When triclinic Ba₈GeP₈Sn₃ (No. 1) is calculated with PBEsol, the computed energy gap is 0.5 eV. We ran r²SCAN on hexagonal NV₃ (No. 182) and found that its enthalpy of formation is -0.8 eV per atom. When rhombohedral In₄O₉Pb₃ (No. 155) is calculated with PBEsol, the average volume per atom is 15 Å3/atom. When La2AgSb2O (C2/m) is calculated with PBEsol, the average volume per atom is 25 Å3/atom. When trigonal MgSeTe₅Zn₅ (No. 156) is calculated with PBEsol, the mh* (harmonic average over directions) is 0.231 m0. We ran r²SCAN on cubic Br₃HgK (No. 221) and found that its enthalpy of formation is -1.2 eV per atom. Experiment gives Br3HgK (phase not stated) a formation enthalpy of -550.2 kJ/mol. When Ca2Rh (I4/mcm) is calculated with PET-OMat-S (machine-learned potential), the GH is 19.29 GPa, the Hill-averaged Young's modulus is 50.34 GPa, the total energy with respect to the Fm3̄m structure is -104.0 meV/atom, the isotropic Poisson ratio (VRH) is 0.305, the aggregate compressional wave velocity VP is 4.208 km/s and the transverse sound velocity vt of the polycrystalline aggregate is 2.230 km/s. When MgHfN2 (P3m1) is calculated with SCAN+rVV10, the computed minimum direct band gap is 3.680 eV. We ran SevenNet-l3i5 (machine-learned potential) on rhombohedral As₂BaO₁₁Ta₂ (No. 166) (remark: without LO-TO splitting) and found that its highest optical phonon frequency at Γ is 1004 1/cm. We ran PBEsol on orthorhombic BaO₅Ti₂ (No. 62) (+0.8% uniaxial strain along [010]) and found that its average electron effective mass is 1.90 m0. We ran SCAN on TaPd7 (C2/m) and found that its density of electronic states g(E) within roughly 0.2 eV on either side of the Fermi level is 0.603 states/eV per atom. When orthorhombic AsSSc₃Se (No. 44) is calculated with PBEsol, the density of electronic states g(E) within roughly 0.2 eV on either side of the Fermi level is 0.444 states/eV per atom, the GH is 57.22 GPa, the Hill-averaged Young's modulus is 143.2 GPa, the isotropic Poisson ratio (VRH) is 0.252, the aggregate compressional wave velocity VP is 6.050 km/s and the transverse sound velocity vt of the polycrystalline aggregate is 3.485 km/s.